Relaxed structures from a DFT study of NF3 adsorbed on chlorinated rutile TiO2(110), with 2.6 terminal Cl and 2.6 bridging Cl per nm²

They can include metastable forms and reference structures, such as a clean host or a free molecule. Learned potentials proposed many of the starting structures, and made any amorphous part.

A slab (Cl6F3H12NO75Ti36), relaxed in r2SCAN+rVV10 with the first 54 atoms held:
133
Lattice="10.9719 0 0 3.3121 10.4601 0 0 0 28" pbc="T T F"
H 0.694 0.504 5
H 3.074 2.247 5
H 5.455 3.991 5
H 7.835 5.734 5
H 10.216 7.477 5
H 12.597 9.221 5
H 6.2 1.511 5.433
O 2.484 1.582 5.391
O 4.865 3.325 5.391
H 8.581 3.255 5.433
H 10.962 4.998 5.433
O 7.245 5.068 5.391
H 2.371 6.741 5.433
O 9.626 6.812 5.391
H 4.751 8.485 5.433
O 12.007 8.555 5.391
H 7.132 10.228 5.433
O 3.415 10.299 5.391
O 6.676 0.872 6.001
O 9.057 2.615 6.001
O 11.438 4.358 6.001
O 2.846 6.102 6.001
O 5.227 7.845 6.001
O 7.608 9.588 6.001
Ti 0 0 7.27
Ti 5.486 0 7.27
O 9.032 0.152 7.27
O 4.321 1.591 7.27
Ti 2.381 1.743 7.27
Ti 7.867 1.743 7.27
O 11.413 1.895 7.27
O 6.701 3.335 7.27
Ti 4.761 3.487 7.27
Ti 10.247 3.487 7.27
O 2.821 3.639 7.27
O 9.082 5.078 7.27
Ti 1.656 5.23 7.27
Ti 7.142 5.23 7.27
O 5.202 5.382 7.27
O 11.463 6.821 7.27
Ti 4.037 6.973 7.27
Ti 9.523 6.973 7.27
O 7.583 7.125 7.27
O 2.871 8.565 7.27
Ti 6.417 8.717 7.27
Ti 11.903 8.717 7.27
O 9.963 8.869 7.27
O 5.252 10.308 7.27
O 6.676 0.872 8.538
O 9.057 2.615 8.538
O 11.438 4.358 8.538
O 2.846 6.102 8.538
O 5.227 7.845 8.538
O 7.608 9.588 8.538
O 0.029 0.001 9.268
O 2.417 1.744 9.3
O 4.763 3.456 9.295
O 7.163 5.218 9.276
O 9.549 6.971 9.288
O 11.909 8.702 9.278
Ti 5.909 4.311 10.444
Ti 13.107 9.574 10.366
O 8.629 0.709 10.529
Ti 1.295 0.925 10.49
O 10.999 2.453 10.537
Ti 9.07 2.621 10.55
O 7.138 2.751 10.545
O 2.418 4.203 10.543
O 9.504 4.489 10.542
O 4.801 5.947 10.526
Ti 8.363 6.117 10.481
O 11.895 6.248 10.536
O 7.181 7.687 10.53
O 3.298 7.992 10.531
O 9.567 9.438 10.545
Ti 7.61 9.589 10.529
O 5.688 9.732 10.54
Ti 6.696 0.85 10.572
O 4.765 1.009 10.572
Ti 11.465 4.343 10.595
Ti 2.856 6.098 10.556
Ti 5.236 7.831 10.648
Ti 10.672 7.782 10.617
Ti 3.602 2.622 10.732
O 2.382 1.722 11.845
O 4.802 3.5 11.837
O 7.166 5.217 11.774
O 9.531 6.959 11.813
O 11.927 8.724 11.816
O 3.307 10.444 11.772
O 11.463 4.364 12.503
O 2.856 6.098 12.5
O 5.233 7.838 12.54
O 7.614 9.568 12.505
O 6.718 0.872 12.581
O 9.063 2.59 12.567
Ti 7.161 5.227 13.543
Ti 3.331 10.449 13.538
Ti 11.893 8.726 13.628
Ti 7.889 1.759 13.692
O 11.409 1.862 13.818
O 9.08 5.073 13.837
O 5.262 5.394 13.799
Ti 3.941 6.898 13.808
O 7.581 7.084 13.83
O 2.878 8.583 13.85
Ti 6.478 8.737 13.809
O 9.992 8.86 13.847
O 5.221 10.273 13.816
O 9.064 0.142 13.878
O 4.34 1.6 13.874
O 6.751 3.345 13.85
O 2.854 3.6 13.872
Ti 10.4 3.578 13.856
O 11.471 6.859 13.875
Ti 8.69 10.401 13.885
Ti 2.374 1.728 14.039
Ti 4.782 3.51 14.032
Ti 1.694 5.236 13.966
Ti 9.536 6.957 14.059
O 11.475 4.367 15.034
O 2.873 6.104 15.022
O 7.587 9.561 14.996
Cl 9.119 2.642 15.649
Cl 6.667 0.799 15.655
Cl 5.255 7.817 15.661
F 12.02 8.715 16.005
Cl 2.24 1.591 16.247
Cl 4.885 3.686 16.239
Cl 9.454 6.945 16.271
N 13.145 9.433 16.613
F 13.645 8.469 17.412
F 12.492 10.236 17.48

A slab (Cl6F3H12NO75Ti36), relaxed in r2SCAN+rVV10 with the first 54 atoms held:
133
Lattice="10.9719 0 0 3.3121 10.4601 0 0 0 28" pbc="T T F"
H 0.694 0.504 5
H 3.074 2.247 5
H 5.455 3.991 5
H 7.835 5.734 5
H 10.216 7.477 5
H 12.597 9.221 5
H 6.2 1.511 5.433
O 2.484 1.582 5.391
O 4.865 3.325 5.391
H 8.581 3.255 5.433
H 10.962 4.998 5.433
O 7.245 5.068 5.391
H 2.371 6.741 5.433
O 9.626 6.812 5.391
H 4.751 8.485 5.433
O 12.007 8.555 5.391
H 7.132 10.228 5.433
O 3.415 10.299 5.391
O 6.676 0.872 6.001
O 9.057 2.615 6.001
O 11.438 4.358 6.001
O 2.846 6.102 6.001
O 5.227 7.845 6.001
O 7.608 9.588 6.001
Ti 0 0 7.27
Ti 5.486 0 7.27
O 9.032 0.152 7.27
O 4.321 1.591 7.27
Ti 2.381 1.743 7.27
Ti 7.867 1.743 7.27
O 11.413 1.895 7.27
O 6.701 3.335 7.27
Ti 4.761 3.487 7.27
Ti 10.247 3.487 7.27
O 2.821 3.639 7.27
O 9.082 5.078 7.27
Ti 1.656 5.23 7.27
Ti 7.142 5.23 7.27
O 5.202 5.382 7.27
O 11.463 6.821 7.27
Ti 4.037 6.973 7.27
Ti 9.523 6.973 7.27
O 7.583 7.125 7.27
O 2.871 8.565 7.27
Ti 6.417 8.717 7.27
Ti 11.903 8.717 7.27
O 9.963 8.869 7.27
O 5.252 10.308 7.27
O 6.676 0.872 8.538
O 9.057 2.615 8.538
O 11.438 4.358 8.538
O 2.846 6.102 8.538
O 5.227 7.845 8.538
O 7.608 9.588 8.538
O 0.029 0.002 9.269
O 2.415 1.744 9.301
O 4.763 3.457 9.296
O 7.163 5.219 9.277
O 9.547 6.972 9.288
O 11.91 8.704 9.278
Ti 5.908 4.313 10.444
Ti 13.108 9.576 10.366
O 8.629 0.71 10.531
Ti 1.294 0.925 10.495
O 10.999 2.452 10.539
O 7.138 2.752 10.544
O 2.417 4.203 10.545
O 9.504 4.489 10.54
O 4.801 5.947 10.527
Ti 8.363 6.116 10.485
O 11.894 6.248 10.531
O 7.181 7.688 10.531
O 3.298 7.994 10.53
O 9.566 9.438 10.545
Ti 7.609 9.587 10.53
O 5.687 9.732 10.539
Ti 6.693 0.851 10.57
O 4.764 1.009 10.572
Ti 9.069 2.62 10.551
Ti 11.463 4.344 10.596
Ti 2.854 6.099 10.554
Ti 10.669 7.78 10.612
Ti 3.6 2.622 10.732
Ti 5.235 7.832 10.651
O 2.382 1.72 11.845
O 4.802 3.501 11.836
O 7.169 5.219 11.776
O 9.535 6.96 11.816
O 11.926 8.721 11.813
O 3.306 10.44 11.78
O 11.459 4.367 12.503
O 2.851 6.106 12.495
O 5.234 7.84 12.542
O 7.609 9.565 12.508
O 6.714 0.873 12.578
O 9.063 2.595 12.566
Ti 7.165 5.229 13.547
Ti 3.326 10.45 13.549
Ti 11.889 8.734 13.617
Ti 7.884 1.764 13.689
O 11.406 1.86 13.821
O 6.75 3.349 13.846
O 9.084 5.08 13.848
O 5.266 5.398 13.79
Ti 3.941 6.899 13.806
O 7.586 7.087 13.846
Ti 6.476 8.735 13.824
O 5.216 10.272 13.821
O 9.053 0.141 13.87
O 4.338 1.602 13.869
O 2.851 3.596 13.86
Ti 10.399 3.577 13.862
O 11.482 6.869 13.901
O 2.865 8.579 13.867
O 9.992 8.864 13.855
Ti 8.684 10.406 13.877
Ti 2.375 1.724 14.043
Ti 4.778 3.518 14.024
Ti 1.696 5.231 13.958
Ti 9.543 6.96 14.071
O 11.479 4.366 15.033
O 2.896 6.068 15.01
O 7.585 9.568 14.999
Cl 6.659 0.816 15.643
Cl 9.115 2.644 15.648
Cl 5.241 7.821 15.666
Cl 2.247 1.6 16.247
Cl 4.882 3.692 16.23
Cl 9.488 6.966 16.285
N 12.431 8.94 16.378
F 13.475 9.863 16.478
F 12.985 7.82 16.913
F 11.592 9.355 17.365

A slab (Cl6F3H12NO75Ti36), relaxed in r2SCAN+rVV10 with the first 54 atoms held:
133
Lattice="10.9719 0 0 3.3121 10.4601 0 0 0 28" pbc="T T F"
H 0.694 0.504 5
H 3.074 2.247 5
H 5.455 3.991 5
H 7.835 5.734 5
H 10.216 7.477 5
H 12.597 9.221 5
H 6.2 1.511 5.433
O 2.484 1.582 5.391
O 4.865 3.325 5.391
H 8.581 3.255 5.433
H 10.962 4.998 5.433
O 7.245 5.068 5.391
H 2.371 6.741 5.433
O 9.626 6.812 5.391
H 4.751 8.485 5.433
O 12.007 8.555 5.391
H 7.132 10.228 5.433
O 3.415 10.299 5.391
O 6.676 0.872 6.001
O 9.057 2.615 6.001
O 11.438 4.358 6.001
O 2.846 6.102 6.001
O 5.227 7.845 6.001
O 7.608 9.588 6.001
Ti 0 0 7.27
Ti 5.486 0 7.27
O 9.032 0.152 7.27
O 4.321 1.591 7.27
Ti 2.381 1.743 7.27
Ti 7.867 1.743 7.27
O 11.413 1.895 7.27
O 6.701 3.335 7.27
Ti 4.761 3.487 7.27
Ti 10.247 3.487 7.27
O 2.821 3.639 7.27
O 9.082 5.078 7.27
Ti 1.656 5.23 7.27
Ti 7.142 5.23 7.27
O 5.202 5.382 7.27
O 11.463 6.821 7.27
Ti 4.037 6.973 7.27
Ti 9.523 6.973 7.27
O 7.583 7.125 7.27
O 2.871 8.565 7.27
Ti 6.417 8.717 7.27
Ti 11.903 8.717 7.27
O 9.963 8.869 7.27
O 5.252 10.308 7.27
O 6.676 0.872 8.538
O 9.057 2.615 8.538
O 11.438 4.358 8.538
O 2.846 6.102 8.538
O 5.227 7.845 8.538
O 7.608 9.588 8.538
O 0.03 0.002 9.268
O 2.416 1.745 9.301
O 4.762 3.457 9.296
O 7.162 5.218 9.277
O 9.547 6.971 9.287
O 11.909 8.704 9.277
Ti 5.91 4.308 10.444
Ti 13.11 9.573 10.365
O 8.629 0.709 10.532
Ti 1.293 0.928 10.493
O 10.999 2.453 10.539
O 7.137 2.751 10.543
O 2.418 4.204 10.545
O 9.504 4.49 10.54
O 4.801 5.947 10.528
Ti 8.358 6.121 10.482
O 11.895 6.248 10.534
O 7.18 7.688 10.533
O 3.298 7.993 10.529
O 9.566 9.438 10.545
Ti 7.61 9.594 10.529
O 5.688 9.732 10.54
Ti 6.7 0.848 10.571
O 4.765 1.009 10.571
Ti 9.071 2.624 10.55
Ti 11.463 4.348 10.595
Ti 2.86 6.095 10.556
Ti 5.235 7.834 10.649
Ti 10.671 7.779 10.612
Ti 3.601 2.621 10.732
O 2.383 1.722 11.847
O 4.802 3.5 11.837
O 7.166 5.216 11.774
O 9.531 6.96 11.813
O 11.928 8.719 11.812
O 3.31 10.44 11.775
O 11.462 4.365 12.502
O 2.855 6.104 12.5
O 5.227 7.844 12.543
O 7.614 9.57 12.507
O 6.712 0.875 12.58
O 9.062 2.596 12.565
Ti 7.162 5.227 13.544
Ti 3.327 10.453 13.543
Ti 11.893 8.725 13.618
Ti 7.89 1.757 13.688
O 11.407 1.863 13.822
O 6.749 3.348 13.849
O 9.08 5.075 13.838
O 5.26 5.397 13.796
Ti 3.941 6.898 13.811
O 7.581 7.087 13.827
Ti 6.478 8.741 13.809
O 5.219 10.275 13.823
O 9.057 0.145 13.853
O 4.34 1.602 13.877
O 2.853 3.602 13.869
Ti 10.397 3.581 13.857
O 11.471 6.86 13.876
O 2.871 8.586 13.868
O 9.994 8.862 13.852
Ti 8.689 10.405 13.888
Ti 2.374 1.729 14.043
Ti 4.783 3.513 14.03
Ti 1.694 5.235 13.964
Ti 9.535 6.959 14.06
O 11.473 4.369 15.033
O 2.873 6.1 15.022
O 7.586 9.563 14.998
Cl 9.115 2.644 15.646
Cl 6.675 0.797 15.655
Cl 5.264 7.806 15.664
F 11.999 8.795 16.043
Cl 2.249 1.607 16.25
Cl 4.888 3.692 16.236
Cl 9.447 6.941 16.272
F 13.73 10.058 16.462
N 13.287 8.77 16.71
F 12.898 8.848 17.995

A slab (Cl6F3H12NO75Ti36), relaxed in r2SCAN+rVV10 with the first 54 atoms held:
133
Lattice="10.9719 0 0 3.3121 10.4601 0 0 0 28" pbc="T T F"
H 0.694 0.504 5
H 3.074 2.247 5
H 5.455 3.991 5
H 7.835 5.734 5
H 10.216 7.477 5
H 12.597 9.221 5
H 6.2 1.511 5.433
O 2.484 1.582 5.391
O 4.865 3.325 5.391
H 8.581 3.255 5.433
H 10.962 4.998 5.433
O 7.245 5.068 5.391
H 2.371 6.741 5.433
O 9.626 6.812 5.391
H 4.751 8.485 5.433
O 12.007 8.555 5.391
H 7.132 10.228 5.433
O 3.415 10.299 5.391
O 6.676 0.872 6.001
O 9.057 2.615 6.001
O 11.438 4.358 6.001
O 2.846 6.102 6.001
O 5.227 7.845 6.001
O 7.608 9.588 6.001
Ti 0 0 7.27
Ti 5.486 0 7.27
O 9.032 0.152 7.27
O 4.321 1.591 7.27
Ti 2.381 1.743 7.27
Ti 7.867 1.743 7.27
O 11.413 1.895 7.27
O 6.701 3.335 7.27
Ti 4.761 3.487 7.27
Ti 10.247 3.487 7.27
O 2.821 3.639 7.27
O 9.082 5.078 7.27
Ti 1.656 5.23 7.27
Ti 7.142 5.23 7.27
O 5.202 5.382 7.27
O 11.463 6.821 7.27
Ti 4.037 6.973 7.27
Ti 9.523 6.973 7.27
O 7.583 7.125 7.27
O 2.871 8.565 7.27
Ti 6.417 8.717 7.27
Ti 11.903 8.717 7.27
O 9.963 8.869 7.27
O 5.252 10.308 7.27
O 6.676 0.872 8.538
O 9.057 2.615 8.538
O 11.438 4.358 8.538
O 2.846 6.102 8.538
O 5.227 7.845 8.538
O 7.608 9.588 8.538
O 0.031 0 9.269
O 2.416 1.743 9.301
O 4.764 3.455 9.295
O 7.164 5.217 9.277
O 9.548 6.969 9.287
O 11.912 8.703 9.277
Ti 5.911 4.309 10.444
Ti 13.112 9.572 10.365
O 8.629 0.709 10.528
Ti 1.295 0.926 10.495
O 11 2.453 10.537
Ti 9.072 2.621 10.55
O 7.139 2.751 10.546
O 2.417 4.202 10.543
O 9.504 4.488 10.543
O 4.801 5.946 10.525
Ti 8.361 6.119 10.485
O 11.896 6.248 10.534
O 7.182 7.687 10.529
O 3.298 7.992 10.535
O 9.566 9.437 10.543
Ti 7.609 9.592 10.529
O 5.687 9.731 10.541
Ti 6.7 0.846 10.569
O 4.766 1.009 10.574
Ti 11.464 4.345 10.596
Ti 2.859 6.094 10.556
Ti 5.238 7.83 10.649
Ti 10.67 7.778 10.609
Ti 3.602 2.621 10.732
O 2.383 1.721 11.847
O 4.802 3.501 11.836
O 7.168 5.217 11.775
O 9.534 6.959 11.812
O 11.922 8.726 11.81
O 14.276 10.451 11.777
O 11.463 4.366 12.504
O 2.856 6.09 12.498
O 5.24 7.835 12.54
O 7.611 9.564 12.506
O 6.721 0.869 12.581
O 9.067 2.584 12.57
Ti 7.165 5.226 13.545
Ti 3.331 10.448 13.546
Ti 11.893 8.727 13.611
Ti 7.888 1.758 13.693
O 11.412 1.861 13.828
O 6.753 3.343 13.847
O 9.084 5.074 13.841
O 5.266 5.393 13.792
Ti 3.938 6.902 13.803
O 7.585 7.083 13.838
O 2.878 8.574 13.817
Ti 6.479 8.732 13.818
O 9.993 8.858 13.847
O 5.218 10.27 13.824
O 9.06 0.133 13.89
O 4.343 1.599 13.867
O 2.855 3.598 13.87
Ti 10.402 3.578 13.859
O 11.479 6.864 13.89
Ti 8.686 10.402 13.877
Ti 2.378 1.724 14.042
Ti 4.783 3.516 14.026
Ti 1.698 5.232 13.966
Ti 9.541 6.959 14.068
O 11.477 4.365 15.036
O 2.879 6.099 15.019
O 7.588 9.562 14.996
Cl 6.658 0.799 15.654
Cl 9.112 2.649 15.651
Cl 5.251 7.806 15.661
F 12.212 8.7 16.086
Cl 2.272 1.603 16.249
Cl 4.893 3.693 16.233
Cl 9.466 6.954 16.279
F 13.956 9.995 16.346
N 12.645 9.875 16.797
F 12.822 9.368 18.03
